DFT results

Formula	Symmetry	System	Method	Remark	Result
the gas-phase ion-pair formation e⁻ + MoO2(NMe2)2 → MoO2(NMe2)⁻ + NMe2⁺ (rearranged) + e⁻	-	-	PBE0-D3(BJ)//ωB97X-D3(BJ)	not checked against measurements	thermochemical threshold energy at 0 K 7.78 eV
hafnium diboride	P6/mmm	sodium diffusing interstitially	optB86b-vdW on r2SCAN geometries	not checked against measurements; may not be converged with the cell's size	solution energy at the highest saddle (against bulk Na) 13.10 eV
cobalt metal	Fm-3m	pair of nitrogen and oxygen interstitials, supercell of 108 sites, d(N–O) = 2.54 Å, 2 host neighbors in common, CN(N–Co) = 6, CN(O–Co) = 6	PBEsol on rescaled r2SCAN geometries	not checked against measurements	binding energy (positive if they attract) -0.183 eV
bare (110)-oriented tantalum surface	-	surface Ta atom (bonded to 10 Ta, and to N of the adsorbate; 0.2 Å above the adsorbate-free surface's top heavy atom; one of 2 alike) beside reacted N2O (split into N2 (on Ta) and O (on Ta)), adsorbed at a surface density of 0.81 × 10¹⁴ per cm²	RPBE ΔSCF on r2SCAN+rVV10 geometries	other products may be lower	core-level Ta 4f7/2 binding energy (from the Fermi level, calibrated to one measured line) 22.39 eV; core-level Ta 4f7/2 binding-energy shift (relative to the substrate's own line) 0.83 eV